Computed values

Within G0W0@ωB97X-D3(BJ)//ωB97X-D3(BJ), gaseous In(OiPr) (name: isopropoxoindium) (remark: not checked against measurements) is found to have an ionization energy of occupied level 14, counted from the highest, degenerate levels grouped of 24.4 eV and an ionization energy of occupied level 15, counted from the highest, degenerate levels grouped of 29.2 eV.
A surface O atom (bonded to Zr, and to Ta of the adsorbate; 0.3 Å above the adsorbate-free surface's top heavy atom) beside the adsorbed product of the step O-H* + TaCl5 → O-TaCl4* + HCl on hydroxylated m-ZrO2(-111) slab with 4.5 bridge-bonded OH per nm² of surface (surface concentration Γ = 0.75 nm⁻²) was studied in r2SCAN on r2SCAN+rVV10 geometries (remark: the product may have lower forms), where its Bader effective charge of oxygen in the ground state equals -1.07 e and its q_Bader(O) with the core hole (hole charge included) equals -0.68 e.
the reaction cyclo[C(CHC)CHCHCHCH]* → cyclo[C(CHC)CCHCHCH]* + H* on Al-terminated Ni2Al3(10-11) was studied in r2SCAN+rVV10//rev-vdW-DF2 (remark: not checked against measurements), where its Δ_rE for separately adsorbed species equals 0.26 eV.
A surface O atom (bonded to 2 H and In; donating 2 H bonds to O; 0.7 Å above the adsorbate-free surface's top heavy atom) beside reacted hexafluoroacetylacetone (enol) (split into C5HF6O2 (on In) and H (on O)) on hydroxylated (111)-oriented slab of bixbyite In2O3 with 3.4 bridged OH groups per nm² (surface concentration Γ = 0.56 nm⁻²) was studied in r2SCAN on r2SCAN+rVV10 geometries (remark: other products may be lower), where its Bader effective charge of oxygen in the ground state equals -1.32 e and its q_Bader(O) with the core hole (hole charge included) equals -0.87 e.
Al on Hf's site next to La on Hf's site in HfZrO4 (space group Pc) (polar orthorhombic phase, Hf and Zr in alternate (001) planes, charge -1, spin 1/2, about C1 symmetry, nucleus: Hf with 7 O at 2.08 to 2.20 Å, 3.55 Å from the atom with the most spin) was studied in PBEsol on HSE06 geometries (remark: this charge is never the stable one; the isotropic part lacks core polarization), where its ¹⁷⁷Hf isotropic hyperfine parameter a_iso equals -11.4 MHz and its ¹⁷⁷Hf anisotropic hyperfine parameter b (A∥ = a + 2b) equals 0.27 MHz.
Within r²SCAN, interstitial H in amorphous In-Ge oxide (In:Ge = 5:1) (charge +1, as a hydroxyl whose O is bonded to In at 2.15 Å, In at 2.26 Å, In at 2.49 Å, with the next O 1.8 Å from H) (remark: a learned potential made the glass; this method's wavenumbers just missed their lab check) is found to have a harmonic O–H bond-stretching wavenumber of 3137 cm-1, an O–H bond length of 0.997 angstrom and a Q_B(H) of 0.61 e.
An In atom (bonded to 5 O; 3.42 Å from the defect) at an O vacancy holding one H (charge -1; as H on metal; the missing O was bonded to 2 Ga and 1 Zn; nearest metals Ga at 1.4 Å, Zn at 1.9 Å, Ga at 2.3 Å, Ga at 3.0 Å and Zn at 3.4 Å) in amorphous InGaZnO4 was studied in HSE06 on r2SCAN geometries (remark: such values missed their lab check, which had only other elements; a learned potential made the glass; it may ionize in a larger cell; metals trap two of the electrons, and in HSE06 such forms are almost never as stable as charge +1), where its ¹¹⁵In quadrupole coupling C_Q (eQV_zz/h) equals 149 MHz.
Within HSE, F on C's site next to Ti on Si's site in 4H-SiC (space group P63mc) (in its lowest form at each charge) (remark: not checked against measurements) is found to have a minimum eigenvalue of the elastic dipole tensor P(q = +1), electron chemical potential at the VBM (positive for a defect that expands the host) of 1.7 eV, a middle principal elastic dipole moment at charge +1, Fermi level at VBM (sign convention: positive expands the crystal) of 8.6 eV and a largest eigenvalue of the defect force-dipole tensor at charge +1, with the Fermi level at the valence band edge (positive when the defect expands the lattice) of 21.1 eV.
Ge-O bond breaking by HF2⁻(aq) in GeO2 modeled as a Ge(OH)3-OGe(OH)3 cluster (associative attack at 1 molar etchant, with 6 more water molecules included explicitly) was studied in B3LYP-D4/C-PCM (remark: this method missed its lab check), where its free energy rise between the two structures that determine the ωB97M-V barrier (25 °C) equals -2.7 kJ/mol.
the reaction Ru(dmbd)(CO)3* → Ru(dmbd)(CO)2* + CO* on Ru(10-15) precovered with 11.8 H per nm² (1.69 nm² cell, dmbd: 2,3-dimethylbutadiene) was studied in harmonic transition-state theory on rev-vdW-DF2 (remark: this method missed its lab check on clean surfaces' barriers; may be too fast, as any rise to the separated fragments isn't counted), where its log10 γ (reaction probability per gas-phase collision with the surface, no blocking by the layer, 300 °C) equals 0.0.
Within RPBE, interstitial F at the MoSi2(110)/TaN(0001) coincidence interface (tetragonal MoSi2, N-terminated WC-type TaN) (A = 0.71 nm² per solute, coincidence lattice of 4:9 surface meshes, azimuthal rotation 0.1°, TaN strained by 2.8% and 2.5%) (remark: the same calculation in r2SCAN missed its lab check; an idealized interface, with no sites tried inside the TaN; the fracture surfaces are metastable) is found to have a Rice-Wang ΔW_sep per solute, solute retained on the cleaved MoSi2 surface (< 0 embrittling) of -2.34 eV.
An O atom (bonded to 3 In and 1 Ga; 2.66 Å from the defect) at interstitial H (charge -1; as H on metal; nearest metals Ga at 1.6 Å, Ga at 1.6 Å, Ga at 2.5 Å, Ga at 3.1 Å and Ga at 3.3 Å) in amorphous phase of In-Ga-Zn-O with 1:4:1 cation stoichiometry was studied in LAK on r2SCAN geometries (remark: such values missed their lab check; a learned potential made the glass; usually not the lowest form at this charge; includes a lasting rearrangement of the glass), where its nuclear quadrupole coupling constant C_Q of ¹⁷O equals 1.97 MHz.
Within B3LYP-D4/C-PCM, the second transition state in the aqueous cleavage of the Si-O bond of Si(OSiH3)2F-OSiH3 (a cluster model of SiO2) by NH2OH (by its O) (3 further explicit waters, etchant at 1 mol/L, associative path; at this point: H transfer) is found to have a r(Si–O_leaving) of 1.846 angstrom and an abs(ν_imag) of 503 cm-1.
A Zn atom (bonded to 4 O; 2.64 Å from the defect) at an O vacancy (charge +2; the missing O was bonded to 2 In and 1 Zn; nearest metals In at 2.1 Å, Zn at 2.2 Å, In at 2.3 Å, Zn at 2.6 Å and Zn at 3.2 Å) in amorphous In-Zn oxide (In:Zn = 1:2) was studied in r²SCAN (remark: such values missed their lab check; a learned potential made the glass), where its ⁶⁷Zn quadrupole coupling constant (C_Q) equals 27.9 MHz and its asymmetry parameter of the nuclear quadrupole interaction equals 0.64.
An added N atom (bonded to 3 Ge at 1.92 Å; 1.2 Å into the Ge from the interface) at a Ge dangling bond (backed by three Ge) with N in place of the Ge (charge 0; 1.2 Å into the Ge from the interface) in a stack of Al2O3 on Ge(001) was studied in HSE (remark: one small model of the interface), where its ground-state IAO charge of N equals -0.83 e.
Within HSE, interstitial H near the interface of orthorhombic Hf0.5Zr0.5O2(100) on amorphous Al2O3 (3.6 Å into the amorphous Al2O3 from interface 1, bonded to 1 O at charge +1, bonded to 2 Al at charge -1) (remark: one site in one model; one charge is only metastable; includes a wider rearrangement of the stack; this method missed its lab check; includes rebonding) is found to have an ε_vert(0 → +1) − E_VBM(orthorhombic Hf0.5Zr0.5O2) of 0.65 eV, an E(q = +1, geometry of q = 0) − E(q = +1, relaxed geometry) of 5.01 eV and a configuration-coordinate difference ΔQ between the +1 and 0 charge states of 12.1 amu^½ Å.
gallium oxide (Ga2O3) (space group C2/m, monoclinic) (isostructural with β-Ga2O3, b < c < a setting, β = 104°, [001] compressive loading, remaining stresses relaxed to zero) was studied in r²SCAN (remark: past the first instability in r2SCAN), where its length of the most stretched Ga–O bond at 12% compressive strain equals 2.035 angstrom, its length of the most stretched Ga–O bond at 14% compressive strain equals 2.060 angstrom, its length of the most stretched Ga–O bond at 16% compressive strain equals 2.088 angstrom, its length of the most stretched Ga–O bond at 18% compressive strain equals 2.120 angstrom, its length of the most stretched Ga–O bond at 20% compressive strain equals 2.153 angstrom and its length of the most stretched Ga–O bond at 22% compressive strain equals 2.188 angstrom.
Within r2SCAN molecular dynamics, a recoil event initiated on the indium sublattice of ordered In0.5Ga0.5As (CuAu-ordered zinc-blende lattice, recoiling atom coordinated by 4 As, 144-atom supercell at 0 K, launched roughly 3° away from [001] (50° from the nearest bonded neighbour), 2.0 Å impact parameter on the As atom 1.7 Å ahead, one trajectory, recoil energy 18.8 eV) is found to have a potential energy increase ΔU with respect to the ideal lattice after 838.92 fs of 10.04 eV and a potential energy increase ΔU with respect to the ideal lattice after 1251.42 fs of 7.32 eV.
aqueous [Mo(C6H5O7)(H2O)3] (octahedral, quartet, ligand bound by 1 alcohol O and 2 carboxyl O, protonated at carboxyl O; ligand, in any protonation state: citrate) was studied in ωB97M-V/SMD//B3LYP-D4 with 12 explicit outer waters, where its summed IAO partial charge of the outer waters equals 0.12 e.
Within HSE, the carbon interstitial (C_i) in the vicinity of the SiO2–4H-SiC(11-20) interface (0.7 Å into the amorphous SiO2 from interface 2, bonded to 1 C + 1 O at charge +2, bonded to 1 C + 1 O + 1 Si at charge -2) (remark: one site in one model; this method missed its lab check; includes rebonding) is found to have an E_vert(-1 → 0) − E_V in 4H-SiC of 1.91 eV, an E(q = 0, geometry of q = -1) − E(q = 0, relaxed geometry) of 1.20 eV and a configuration-coordinate difference ΔQ between the 0 and -1 charge states of 6.4 amu^½ Å.
Within HSE, Re on Si's site in zinc-blende SiGe (space group F-43m) (an ordered alloy, charge +1, spin 1, about Td symmetry) (remark: a mean over unlike nuclei or directions) is found to have a summed spin population Σρ(Ge) of -0.10 electrons, a summed spin population Σρ(Re) of 1.90 electrons and a summed spin population Σρ(Si) of 0.20 electrons.
a zero-bias MIM junction of FE Hf0.5Zr0.5O2(001) (Pca2_1) with W(110) on both sides (8 cation planes thick, ordered alloy, bcc W strained to fit the film, abrupt single-domain model, polarization counted from cubic fluorite, with 1/2 O added and 1/2 H added for each outermost cation at its top interface, at the bottom electrode) was studied in r2SCAN+rVV10 (remark: this method missed its lab check; includes any change in the interface's bonding), where its change in electron barrier height on polarisation reversal (pointing away from the electrode minus towards it) equals -0.50 eV and its effective screening length λ_eff equals -0.038 angstrom.
W_Al at the coincidence-site-lattice interface between Al-terminated θ-CuAl2(001) and Ta-terminated WC-type TaN(0001) (A = 1.08 nm² per solute, coincidence lattice of 3:15 surface meshes, azimuthal rotation 15°, TaN strained by 0.1% and -3.7%) was studied in RPBE (remark: the same calculation in r2SCAN missed its lab check; an idealized interface, with no sites tried inside the TaN; a lower, rearranged form isn't counted; the conductor would break within itself first; the fracture surfaces are metastable), where its Rice-Wang ΔW_sep per solute, solute retained on the cleaved TaN surface (< 0 embrittling) equals 1.30 eV.
A Zn atom (bonded to 4 O; 2.70 Å from the defect) at interstitial H (charge -1; as H on metal; nearest metals Zn at 1.6 Å, In at 2.0 Å, In at 2.7 Å, Zn at 2.7 Å and Zn at 2.8 Å) in amorphous oxide of In and Zn in the atomic ratio 1:1 was studied in r²SCAN (remark: not checked against measurements; a learned potential made the glass; usually not the lowest form at this charge; includes a lasting rearrangement of the glass; without the cell's charged background, about 0.2 eV higher per unit of positive charge; with the core hole its sign may differ), where its initial-state chemical shift of the Zn 1s binding energy from its mean in the defect-free film equals 0.41 eV and its Zn 1s binding energy shift in the initial-state approximation, relative to the same atom without the defect equals 0.21 eV.
Within B3LYP-D4/C-PCM with 12 explicit outer waters, [Cr(C3H2O4)2(H2O)2]- in aqueous media (octahedral, quartet, ligand bound by 4 carboxyl O; ligand, in any protonation state: malonate) is found to have an average bond distance between Cr and the carboxyl O of the ligand of 1.954 angstrom, an average Cr–OH₂ bond length of 2.027 angstrom, a number of hydrogen bonds donated to outer-sphere water molecules of 4 and a number of H-bonds accepted from outer-shell waters of 8.
Within optB86b-vdW on r2SCAN geometries, Sn solute in zirconium carbide (ZrC) (space group Fm-3m, cubic) (chemical potentials bounded by the elemental phases or spontaneous vacancy formation, competing compounds not considered) (remark: not checked against measurements) is found to have a Zr-rich equilibrium activation enthalpy of interstitial diffusion, with its most stable site as the zero of energy of 7.74 eV and a C-rich equilibrium activation enthalpy of interstitial diffusion, with its most stable site as the zero of energy of 8.29 eV.
Within PBEsol ΔSCF on r2SCAN geometries, Ba on Hf's site next to Zr on Hf's site in monoclinic HfO2 (space group P21/c) (charge -2, atom: Ba with 7 O at 2.36 to 2.61 Å, part of the defect) (remark: such values missed their lab check, which had only other elements) is found to have a ΔE_B(Ba 3d) relative to Ba_Hf (q = -2) of 0.04 eV.
Within r2SCAN+rVV10, (0001)-oriented wurtzite Al0.67Sc0.33N between shorted (110)-oriented molybdenum electrodes (8 cation planes thick, ordered alloy with zigzag chains of the rarer cation, at +2% biaxial strain, bcc Mo strained to fit the film, abrupt single-domain model, planes counted from the interface that the polarization points away from) (remark: not checked against measurements; the electrode is strained by up to 5.7%) is found to have a local density of states at the Fermi energy in cation plane 1 of 0.046 per eV per cation, a local density of states at the Fermi energy in cation plane 2 of 0.0059 per eV per cation, a local density of states at the Fermi energy in cation plane 3 of 0.00085 per eV per cation, a local density of states at the Fermi energy in cation plane 4 of 0.00016 per eV per cation, a local density of states at the Fermi energy in cation plane 5 of 0.00035 per eV per cation and a local density of states at the Fermi energy in cation plane 6 of 0.0018 per eV per cation.
The reaction Si-O + HCl → Si-Cl + H-O of one molecule with one Si-O bond in amorphous SiOCN with 11 at.% H (Si40O40N18C10H14 model) (at one 1.63 Å bond picked for a low transition state and for a low product, with the attacked Si bonded to 4 O, and the leaving O to 2 Si at an angle of 144° to the bond, at the transition state) was studied in r2SCAN+rVV10 (remark: the glass is a bond-switching model), where its atoms-in-molecules (AIM) charge on the Si undergoing attack equals 3.22 e, its atoms-in-molecules (AIM) net charge of the leaving oxygen equals -1.54 e, its Bader effective charge of the Cl atom originating from the molecule equals -0.70 e and its Bader charge on the transferred H atom equals 0.61 e.
Within harmonic transition-state theory on r2SCAN+rVV10//rev-vdW-DF2, the elementary step NiCl2* → NiCl* + Cl* on the Si termination of NiSi2(111) at 7.8 nm⁻² H precoverage (A = 1.15 nm²) (remark: the same calculation in rev-vdW-DF2 missed its lab check on clean surfaces' barriers; the layer rearranges into a higher form than its reference, and a lower one may exist; it may split as it lands) is found to have a decadic logarithm of the forward rate coefficient in s⁻¹ at 200 °C of 9.7, a decadic logarithm of the forward rate coefficient in s⁻¹ at 300 °C of 10.2 and a decadic logarithm of the forward rate coefficient in s⁻¹ at 400 °C of 10.5.
Within GGA-PBEsol, tungsten (W) (space group Pm-3n, cubic) (A15-type structure, fully relaxed shear deformation in the (001)[010] system) is found to have a Cauchy shear stress τ under 42% shear deformation of 22.2 GPa.
the dissociation of adsorbed HCl into adsorbed Cl and H on Si/Ti-terminated Ti5Si3(0001) was studied in r2SCAN+rVV10//rev-vdW-DF2 (remark: the same calculation in rev-vdW-DF2 missed its lab check; run without spin, with rev-vdW-DF2's change with spin added; the program warned about an electronic state; the saddle is mainly another motion than the bond's breaking), where its E_a from the adsorbed reactant equals 0.01 eV and its TS energy vs. gas-phase reactant equals -0.52 eV.